Task: estimate the HSE06 on r2SCAN geometries result for an O atom (bonded to 2 In and 1 Ga; 3.84 Å from the defect) at an O vacancy (charge 0; the missing O was bonded to 4 In; nearest metals In at 2.0 Å, In at 2.1 Å, In at 2.5 Å, In at 2.5 Å and Ga at 3.5 Å) in amorphous InGaZnO4 of low density (5.53 g/cm³) (remark: such values missed their lab check; a learned potential made the glass).
Answer: ¹⁷O quadrupolar coupling constant C_Q 5.60 MHz